vdW-DF-cx predicts that ordered Sn0.25Ge0.5Si0.25O2 (space group Cmm2, #35) (+2% biaxial strain in the (001) plane, other dimensions held) has an effective mass of electrons of 0.20 m_0.
PBE gives BaSrTi2O6 (space group Fm-3m) (-4.5% uniaxial strain along [111]) an effective mass of electrons of 0.51 m_0.
PBEsol predicts that PbMg2SeTe2 (space group Imm2, #44) (+1% uniaxial strain along [010]) (remark: doubtful) has an effective mass of electrons of 0.31 m_0.
PBE predicts that MgZn2S2Te (space group Imm2, #44) has an effective mass of electrons of 0.16 m_0.
PBE+D3(BJ) predicts that MgSn5O6 (space group Cm) has an effective mass of electrons of 0.31 m_0.
PBE predicts that GaAl5P6 (space group P3m1) has an effective mass of electrons of 0.34 m_0.
PBEsol predicts that trirutile MgTa2O6 (at 4 GPa) has an effective mass of electrons of 1.23 m_0.
PBE+D3(BJ) predicts that BeHgZn2Te4 (space group C2, #5) (+0.8% biaxial strain in the (001) plane) has an effective mass of electrons of 0.09 m_0.
PBEsol predicts that ordered LaTa0.5Nb0.5O4 (space group P2, #3) (-1% uniaxial strain along [001]) has an effective mass of electrons of 2.24 m_0.
AM05+U predicts that CuGaSSe (space group Cc, #9) (-1.2% biaxial strain in the (100) plane) has an effective mass of electrons of 0.13 m_0.
PBE predicts that HfMoO5 (space group Pm, #6) (+3% uniaxial strain along [100]) (remark: doubtful) has an effective mass of electrons of 0.71 m_0.
PBE gives GaAlPSb (space group I-4m2) an effective mass of electrons of 0.09 m_0.
PBE predicts that Sc2Al3BN6 (space group Cm, #8) has an effective mass of electrons of 0.87 m_0.
GLLB-SC gives ZnSiN2 (space group P3m1, #156) an effective mass of electrons of 0.26 m_0.
PBE gives ordered Zn0.5Mg0.5Se0.5Te0.5 (space group P3m1, #156) an effective mass of electrons of 0.10 m_0.
PBE gives YNbO4 (space group P-1, #2) an effective mass of electrons of 1.67 m_0.
PBEsol gives ZnGeN2 (space group R-3m, #166) (+0.5% biaxial strain in the (10-10) plane) an effective mass of electrons of 0.43 m_0.
LDA predicts that SnC2O6 (space group C222, #21) has an effective mass of electrons of 0.69 m_0.
r²SCAN predicts that ordered PbS0.5Se0.25Te0.25 (space group I-4m2, #119) has an effective mass of electrons of 0.17 m_0.
revPBE predicts that CsPbCl2Br perovskite (space group P4/mmm, #123) has an effective mass of electrons of 0.22 m_0.
LDA gives MgSO4 (space group Cmcm) (-2.25% uniaxial strain along [010]) an effective mass of electrons of 0.50 m_0.
GLLB-SC gives ordered ZnS0.75Te0.25 (space group Cm, #8) (at 8 GPa) an effective mass of electrons of 0.21 m_0.
GLLB-SC predicts that ordered Mg0.5Cd0.5S0.5Se0.5 (space group R3m, #160) (+2.25% uniaxial strain along [11-20]) has an effective mass of electrons of 0.21 m_0.
PBE gives InAlO3 (space group R3, #146) an effective mass of electrons of 0.30 m_0.